Calculated properties

Q: What does SevenNet-0 (machine-learned potential) give for the (10-10) surface of Cu11Al (P-62m) (3.8 Å film)?
A: The specific surface energy is 1.6 J/m^2.